DFT results

Compound & Space group & Theory & Result \\
\hline
Hf2IrIn & P4/mmm & r²SCAN & unsigned on-site spin magnetic moment (Hf, w/ SOC) 0.15 μ_B \\
Zn2NiTa2O8 & C2/c & r2SCAN+U & unsigned on-site spin magnetic moment (Ni, w/ SOC) 1.72 μ_B; net spin moment with SOC 2.00 μB per formula unit \\
rhombohedral Na$_4$Pu$_3$ZrS$_8$ (sodium plutonium zirconium sulfide) & R$\bar{3}$m, No. 166 & r²SCAN & unsigned on-site spin magnetic moment (Pu, w/ SOC) 4.64 μ_B; unsigned on-site spin magnetic moment (Zr, w/ SOC) 0.26 μ_B; net spin moment with SOC 15.54 μB per formula unit \\
orthorhombic Ta-Nb-Fe compound Ta$_5$Nb$_2$Fe & Pbam, No. 55 & r²SCAN & unsigned on-site spin magnetic moment (Nb, w/ SOC) 0.19 μ_B; unsigned on-site spin magnetic moment (Fe, w/ SOC) 1.85 μ_B; net spin moment with SOC 0.24 μB per formula unit \\